Computed values

| Compound | Space group | Method | Result |
|---|---|---|---|
| Ba$_{13}$Sr$_3$ | Amm2 | r²SCAN | C44 5.9 GPa; C55 5.3 GPa; C66 5.9 GPa |
| CaRh2Bi2 | P21/m | r²SCAN | N(E$_F$) with SOC 0.59 per eV per atom |